DFT (r2SCAN) gives Zr4Co3Ni [Pmm2] a Θ_CW of 93 K.

DFT (r2SCAN) gives Zr2Ti3Bi2 [C2/m] (remark: The state that began with all its spins parallel has moments of quite other sizes, and lies 45 meV per spin above this order in r2SCAN, which is far less than in the model. So its spins don't follow the model, and none of these values can be relied on) a Θ_CW of -171 K.